Task: estimate the r²SCAN on HSE06 geometries result for O on N's site next to S on N's site in wurtzite AlN (space group P63mc) (charge +1, spin 1/2, about C1 symmetry, nucleus: S with 4 Al at 2.21 to 2.28 Å, part of the defect, 2.28 Å from the atom with the most spin) (remark: this charge is never the stable one).
Answer: ³³S quadrupolar coupling constant CQ -1.28 MHz and site spin magnetisation (Voronoi-cell integration) -0.001 electrons

Task: estimate the HSE06 result for the S_As–N_As center in zinc-blende GaAs (space group F-43m, cubic) (charge 0, spin 1/2, about Cs symmetry, nucleus: S with 4 Ga at 2.42 to 2.72 Å, part of the defect, 2.72 Å from the atom with the most spin) (remark: this charge is never the stable one; probably depends on the cell's size).
Answer: ³³S quadrupolar coupling constant CQ 8.09 MHz, EFG asymmetry (Vxx − Vyy)/Vzz 0.10, site spin magnetisation (Voronoi-cell integration) 0.054 electrons, s-projected spin magnetization within the atom's PAW sphere 0.014 electrons, local p-channel spin population (PAW-sphere projection) 0.014 electrons and integrated d spin density inside the atomic PAW sphere 0.003 electrons

Q: What does r²SCAN on HSE06 geometries give for In on Ge's site next to S on Ge's site in diamond-cubic Ge (space group Fd-3m) (at the measured lattice, charge 0, spin 1/2, about C3v symmetry, nucleus: S with 3 Ge at 2.47 to 2.48 Å and 1 In at 2.65 Å, part of the defect, 2.47 Å from the atom with the most spin) (remark: the cell is far too small for this state; sensitive to the k-mesh)?
A: The ³³S quadrupolar coupling constant CQ is 12.7 MHz and the site spin magnetisation (Voronoi-cell integration) is 0.051 electrons.

Task: estimate the DD-PBE0 on HSE06 geometries result for the S_O–F_O center in α-quartz SiO2 (space group P3221, trigonal) (charge 0, spin 1/2, about C1 symmetry, nucleus: S with 2 Si at 2.07 to 2.11 Å, part of the defect, 2.11 Å from the atom with the most spin) (remark: this charge is never the stable one).
Answer: ³³S quadrupolar coupling constant CQ 21.7 MHz and site spin magnetisation (Voronoi-cell integration) 0.130 electrons

Task: estimate the r²SCAN on HSE06 geometries result for the S_C–O_C center in cubic diamond (C) (charge +1, spin 1/2, about Cs symmetry, nucleus: S with 3 C at 1.68 to 1.72 Å, part of the defect, 2.71 Å from the atom with the most spin).
Answer: ³³S quadrupolar coupling constant CQ 42.3 MHz and site spin magnetisation (Voronoi-cell integration) 0.020 electrons

Task: estimate the r²SCAN on HSE06 geometries result for a S_O center in beta-Ga2O3 (charge +1, spin 1/2, on the O site with 3 Ga at a mean 1.91 Å, about C1 symmetry, nucleus: S with 3 Ga at 2.22 to 2.46 Å and 1 O at 2.54 Å, part of the defect and with the most spin) (remark: this charge is never the stable one).
Answer: ³³S quadrupolar coupling constant CQ -28.5 MHz and site spin magnetisation (Voronoi-cell integration) 0.526 electrons

Q: What does DD-PBE0 on HSE06 geometries give for the S_P–N_P center in zinc-blende GaP (charge 0, spin 1/2, about Cs symmetry, nucleus: S with 4 Ga at 2.40 to 2.59 Å, part of the defect, 2.59 Å from the atom with the most spin) (remark: this charge is never the stable one)?
A: The ³³S quadrupolar coupling constant CQ is 5.69 MHz and the site spin magnetisation (Voronoi-cell integration) is 0.054 electrons.